At the MS1 level, tantalum vanadium silicide (Ta5VSi2) in No. 115 shows a density of states within about 0.4 eV of the Fermi level of 0.963 states/eV per atom.

According to r2SCAN, the V_Ba^{0} defect (8-fold site) in barium zirconium oxide (Ba3Zr2O6) in No. 139 (33-atom host supercell) (remark: doubtful: the average over energy may be far from the value at the Fermi level itself, and can even change the other way) has a density of states within about 0.4 eV of the Fermi level of 0.153 states/eV per atom.

According to BEEF-vdW, the N_C defect in uranium ruthenium carbide (U2RuC2) in No. 139 (sublattice concentration 1/10) has a density of states within about 0.4 eV of the Fermi level of 1.351 states/eV per atom, a spin polarisation near the Fermi level of 51.96 %, a net spin moment of the cell of 8.304 μB and a largest spin moment on one atom of 0.984 μB.

According to r2SCAN+SOC, the Mg_Zn defect (site 2 of 2) in intermetallic Y4Zn3Al in No. 166 (x_Mg = 8.33%) has a density of states within about 0.4 eV of the Fermi level of 0.694 states/eV per atom.

At the HISS level, a neutral Cu vacancy in CuTiZrS4 in Imma (28-atom cell) shows a density of states within about 0.4 eV of the Fermi level of 0.288 states/eV per atom.

According to PBEsol, the Si_C defect (next to 6 Ti) in hafnium titanium gallium carbide (HfTiGaC) in No. 164 (sublattice concentration 1/8) has a density of states within about 0.4 eV of the Fermi level of 0.396 states/eV per atom.

At the TPSS level, BaRh3Ge2 in P6/mmm shows a density of states within about 0.4 eV of the Fermi level of 0.358 states/eV per atom.

At the PBEsol level, intermetallic V4W5 in No. 139 shows a density of states within about 0.4 eV of the Fermi level of 0.795 states/eV per atom.

According to optB88-vdW, intermetallic PtPd3 in No. 187 has a density of states within about 0.4 eV of the Fermi level of 1.708 states/eV per atom.

At the PBEsol level, a neutral Ir vacancy in RuIr3O8 in R-3 (24-atom cell) shows a density of states within about 0.4 eV of the Fermi level of 0.550 states/eV per atom.

At the HISS level, palladium nickel silicide (PdNi2Si2) in No. 127 shows a density of states within about 0.4 eV of the Fermi level of 0.104 states/eV per atom.

According to optB86b-vdW, the As_Si defect (site 1 of 4) in manganese iron silicide (MnFe3Si8) in No. 123 (x_As = 12.5%) has a density of states within about 0.4 eV of the Fermi level of 0.441 states/eV per atom, a spin polarisation near the Fermi level of 11.20 %, a net spin moment of the cell of 0.425 μB and a largest spin moment on one atom of 0.363 μB.